With SevenNet-0 (machine-learned potential), we obtain for rhombohedral TaWCo9Cu [R3m] a G_Hill of 58.26 GPa, a Young's modulus (Voigt–Reuss–Hill average) of 160.2 GPa, an elastic tensor component C11 of 313.0 GPa, an elastic tensor component C12 of 200.1 GPa, an elastic tensor component C13 of 153.5 GPa and an elastic tensor component C33 of 294.0 GPa. Calculations on rocksalt caesium hydride with r2SCAN+rVV10 yield a G_Hill of 6.85 GPa, a Young's modulus (Voigt–Reuss–Hill average) of 16.94 GPa, an elastic tensor component C11 of 28.77 GPa, an elastic tensor component C12 of 1.69 GPa and an elastic tensor component C44 of 4.18 GPa. With SevenNet-l3i5 (machine-learned potential), we obtain for monoclinic Li2CdSiS2Se2 [Pm] a G_Hill of 14.83 GPa, a Young's modulus (Voigt–Reuss–Hill average) of 39.12 GPa, a highest phonon frequency at q = 0 for the cell used in the calculation of 489.2 cm-1, an energy per atom referenced to the Fmm2 atomic arrangement of 0.731 meV atom⁻¹, an isotropic Poisson ratio (VRH) of 0.319 and a longitudinal wave speed c_L in a polycrystal of 4.040 km/s. With PET-OMat-S (machine-learned potential), we obtain for tetragonal NiIn4 [I41/a] a G_Hill of 17.74 GPa, a Young's modulus (Voigt–Reuss–Hill average) of 47.54 GPa, an elastic tensor component C11 of 92.60 GPa, an elastic tensor component C12 of 29.14 GPa, an elastic tensor component C13 of 28.26 GPa and an elastic tensor component C33 of 88.50 GPa. With PET-OMat-S (machine-learned potential), we obtain for orthorhombic Ni6Cu2Zn [Fmmm] a G_Hill of 74.33 GPa, a Young's modulus (Voigt–Reuss–Hill average) of 195.3 GPa, an isotropic Poisson ratio (VRH) of 0.314, a longitudinal wave speed c_L in a polycrystal of 5.526 km/s, an aggregate shear-wave velocity V_S of 2.880 km/s and a θ_D from elastic constants of 428.6 K. With SevenNet-l3i5 (machine-learned potential), we obtain for tetragonal Co7CuN2 [P4/mmm] a G_Hill of 54.78 GPa, a Young's modulus (Voigt–Reuss–Hill average) of 150.2 GPa, an elastic tensor component C11 of 245.3 GPa, an elastic tensor component C12 of 138.7 GPa, an elastic tensor component C13 of 173.5 GPa and an elastic tensor component C33 of 327.7 GPa. Calculations on triclinic ordered AgSn1.5Ge0.5As3 [P1] with MACE-MPA-0 (machine-learned potential) yield a G_Hill of 11.07 GPa, a Young's modulus (Voigt–Reuss–Hill average) of 30.68 GPa, an isotropic Poisson ratio (VRH) of 0.386, a longitudinal wave speed c_L in a polycrystal of 3.292 km/s, an aggregate shear-wave velocity V_S of 1.418 km/s and a θ_D from elastic constants of 158.0 K. Calculations on tetragonal NbZn2In [P4/mmm] (keeping the NbZn2Al lattice) with PET-MAD-S 1.6 (machine-learned potential) yield a G_Hill of 87.63 GPa, a Young's modulus (Voigt–Reuss–Hill average) of 225.4 GPa, an elastic tensor component C11 of 263.9 GPa, an elastic tensor component C12 of 175.0 GPa, an elastic tensor component C13 of 123.0 GPa and an elastic tensor component C33 of 229.9 GPa. Calculations on triclinic C10H6N2O2 [P-1] with rVV10 (remark: doubtful: the cell isn't fully relaxed) yield a G_Hill of 5.93 GPa, a Young's modulus (Voigt–Reuss–Hill average) of 15.67 GPa and an isotropic Poisson ratio (VRH) of 0.321. With MACE-MPA-0 (machine-learned potential), we obtain for tetragonal MnFeCo3Pd3 [P4mm] a G_Hill of 65.70 GPa, a Young's modulus (Voigt–Reuss–Hill average) of 173.2 GPa, an elastic tensor component C11 of 203.3 GPa, an elastic tensor component C12 of 123.4 GPa, an elastic tensor component C13 of 140.1 GPa and an elastic tensor component C33 of 215.4 GPa. With SevenNet-l3i5 (machine-learned potential), we obtain for Sr2AsI [R-3m] a G_Hill of 13.11 GPa, a Young's modulus (Voigt–Reuss–Hill average) of 34.19 GPa, an elastic tensor component C11 of 50.90 GPa, an elastic tensor component C12 of 19.07 GPa, an elastic tensor component C13 of 20.72 GPa and an elastic tensor component C33 of 40.03 GPa. Calculations on monoclinic SnPtS4 [C2/m] (keeping the SnPtSe4 lattice) with rev-vdW-DF2 yield a G_Hill of 18.54 GPa, a Young's modulus (Voigt–Reuss–Hill average) of 41.58 GPa and an isotropic Poisson ratio (VRH) of 0.121. Calculations on ilmenite-type LiNbO3 [R-3] with PBEsol yield a G_Hill of 39.92 GPa, a Young's modulus (Voigt–Reuss–Hill average) of 104.1 GPa, an elastic tensor component C11 of 219.8 GPa, an elastic tensor component C12 of 108.1 GPa and an elastic tensor component C13 of 20.87 GPa. As measured, LiNbO3 (R3c) has a shear modulus of 68 GPa and a Young's modulus of 170 GPa. Calculations on monoclinic Lu4AlSiNO8 [P21/c] with r2SCAN yield a G_Hill of 71.67 GPa, a Young's modulus (Voigt–Reuss–Hill average) of 186.5 GPa, an isotropic Poisson ratio (VRH) of 0.301, a longitudinal wave speed c_L in a polycrystal of 5.701 km/s and an aggregate shear-wave velocity V_S of 3.042 km/s. With PET-MAD-S 1.6 (machine-learned potential), we obtain for TaNb2W5 [Cmcm] a G_Hill of 83.05 GPa, a Young's modulus (Voigt–Reuss–Hill average) of 217.2 GPa, a highest phonon frequency at q = 0 for the cell used in the calculation of 228.8 cm-1, an energy per atom referenced to the I4/mmm atomic arrangement of -3.332 meV atom⁻¹, an isotropic Poisson ratio (VRH) of 0.308 and a longitudinal wave speed c_L in a polycrystal of 4.322 km/s. Calculations on rhombohedral LaYScAlO6 [R3] with PBEsol yield a G_Hill of 88.71 GPa, a Young's modulus (Voigt–Reuss–Hill average) of 226.3 GPa, an elastic tensor component C11 of 328.7 GPa, an elastic tensor component C12 of 133.1 GPa and an elastic tensor component C13 of 89.78 GPa.